Simulation summary

Crystal	Case	Functional	Remark	Result
amorphous Ga-Zn oxide (Ga:Zn = 1:1)	Ga atom (bonded to 4 O; 3.65 Å from the defect) at an O vacancy holding one H (charge +1; as H on metal; the missing O was bonded to 2 Ga and 1 Zn; nearest metals Ga at 1.8 Å, Zn at 2.0 Å, Ga at 2.8 Å, Ga at 3.5 Å and Ga at 3.6 Å)	HSE06 on r²SCAN geometries	such values missed their lab check; a learned potential made the glass	NQCC C_Q for Ga-71 -16.9 MHz
amorphous gallium zinc oxide with an atomic Ga:Zn ratio of 2:1	Ga atom (bonded to 4 O; 3.76 Å from the defect) at an O vacancy holding one H (charge -1; as H on metal; the missing O was bonded to 2 Ga and 1 Zn; nearest metals Ga at 1.4 Å, Zn at 1.8 Å, Ga at 2.2 Å, Ga at 3.1 Å and Ga at 3.2 Å)	r²SCAN	such values missed their lab check; a learned potential made the glass; metals trap two of the electrons	NQCC C_Q for Ga-71 -24.2 MHz; electric-field-gradient (EFG) asymmetry η 0.78
amorphous 1:4:1 indium-gallium-zinc oxide	Ga atom (bonded to 4 O; 3.43 Å from the defect) at interstitial H (charge -1; as H on metal; nearest metals Ga at 1.6 Å, Ga at 2.1 Å, In at 3.1 Å, Ga at 3.3 Å and Ga at 3.4 Å)	HSE06 on r²SCAN geometries	such values missed their lab check; a learned potential made the glass; usually not the lowest form at this charge; includes a lasting rearrangement of the glass	NQCC C_Q for Ga-71 13.1 MHz
amorphous Ga-Zn oxide (Ga:Zn = 5:1)	Ga atom (bonded to 4 O; 3.07 Å from the defect) at an O vacancy holding one H (charge +1; as H on metal; the missing O was bonded to 3 Ga; nearest metals Ga at 1.6 Å, Ga at 2.0 Å, Ga at 3.0 Å, Ga at 3.1 Å and Zn at 3.3 Å)	HSE06 on r²SCAN geometries	such values missed their lab check; a learned potential made the glass; includes a lasting rearrangement of the glass	NQCC C_Q for Ga-71 -27.4 MHz
amorphous indium gallium oxide with an atomic In:Ga ratio of 1:1	Ga atom (bonded to 4 O at 1.84 to 1.87 Å), defect-free, melt-quenched sample 7	HSE06 on r²SCAN geometries	such values missed their lab check; a learned potential made the glass; the sign means little, as η is near 1	NQCC C_Q for Ga-71 8.1 MHz
amorphous In-Ga oxide (In:Ga = 1:5)	Ga atom (bonded to 4 O and 1 H; to 4 O without the defect; 1.73 Å from the defect) at an O vacancy holding one H (charge +1; as H on metal; the missing O was bonded to 1 In and 2 Ga; nearest metals Ga at 1.7 Å, Ga at 1.8 Å, In at 2.6 Å, Ga at 3.3 Å and In at 3.7 Å)	HSE06 on r²SCAN geometries	such values missed their lab check; a learned potential made the glass	NQCC C_Q for Ga-71 17.4 MHz
amorphous Ga-Zn oxide (Ga:Zn = 1:5)	Ga atom (bonded to 4 O at 1.80 to 1.93 Å), defect-free, quenched sample 7	r²SCAN	such values missed their lab check; a learned potential made the glass	NQCC C_Q for Ga-71 34.3 MHz; electric-field-gradient (EFG) asymmetry η 0.47
amorphous In-Ga-Zn oxide (In:Ga:Zn = 3:2:1)	Ga atom (bonded to 4 O; 3.03 Å from the defect) at an O vacancy holding two H (charge 0; as two H on metals; the missing O was bonded to 1 In, 1 Ga and 1 Zn; nearest metals Ga at 1.8 Å, Zn at 1.9 Å, In at 2.2 Å, Ga at 3.2 Å and Ga at 3.5 Å)	HSE06 on r²SCAN geometries	such values missed their lab check; a learned potential made the glass	NQCC C_Q for Ga-71 21.5 MHz
amorphous indium gallium oxide with an atomic In:Ga ratio of 1:2	Ga atom (bonded to 5 O at 1.84 to 2.25 Å), defect-free, melt-quenched sample 7	r²SCAN	such values missed their lab check; a learned potential made the glass	NQCC C_Q for Ga-71 18.0 MHz; electric-field-gradient (EFG) asymmetry η 0.28
amorphous Ga2O3	Ga atom (bonded to 4 O; to 5 O without the defect; 2.22 Å from the defect) at an O vacancy holding one H (charge +1; as H on metal; the missing O was bonded to 3 Ga; nearest metals Ga at 1.9 Å, Ga at 2.2 Å, Ga at 2.6 Å, Ga at 2.7 Å and Ga at 2.9 Å)	LAK on r²SCAN geometries	such values missed their lab check; a learned potential made the glass	NQCC C_Q for Ga-71 28.6 MHz
amorphous 2:1:2 indium-gallium-zinc oxide	Ga atom (bonded to 4 O at 1.80 to 1.89 Å) (the 3rd highest in coupling of 3 such), defect-free, melt-quenched sample 6	HSE06 on r²SCAN geometries	such values missed their lab check; a learned potential made the glass	NQCC C_Q for Ga-71 10.8 MHz